Within HISS, Sc2Zn3Si [No. 69] is found to have a volume of 17 Å³/atom. Within GW (G0W0@PBEsol), ordered Cd0.6Zn0.4Se0.6Te0.4 [No. 8] (uniaxial strain ε = -2.25% along [100]) is found to have a calculated smallest direct gap of 1.200 eV. Fe2Ni7 [No. 189] was studied in PET-OMat-S (machine-learned potential) (remark: without LO-TO splitting), where its highest zone-center phonon equals 290 cm-1. ordered Cd0.2Hg0.6Mg0.2Te [No. 160] was studied in HSE06, where its calculated smallest direct gap equals 0.528 eV.